Simulation summary

At the HSE06 on r²SCAN geometries level, an O atom (bonded to 2 In, 1 Ga and 1 Zn; 3.10 Å from the defect) at interstitial H (charge -1; as H on metal; nearest metals Zn at 1.6 Å, Zn at 1.8 Å, Ga at 3.0 Å, Zn at 3.4 Å and Zn at 3.4 Å) in amorphous InGaZnO4 (cooled at 3 K/ps) (remark: such values missed their lab check; a learned potential made the glass; usually not the lowest form at this charge; includes a lasting rearrangement of the glass) shows a quadrupole coupling C_Q of ¹⁷O of -2.68 MHz.